Computed values

Fr2KAsH2F4 (#139); PET-MAD-S 1.6 (machine-learned potential); energy of formation: -1.8 eV/atom